Q: What does DFT (PBEsol) give for a neutral In vacancy (site 2 of 3) in In3Ga4AlAs8 (space group Amm2) (32-atom cell, from the pure elements)?
A: The formation enthalpy is 3.0 eV.

Q: What does DFT (PBEsol) give for In2Ga6N7Sb (space group Pm)?
A: The electronic density of states near the Fermi level (within about 0.4 eV) is 0.101 states/eV per atom.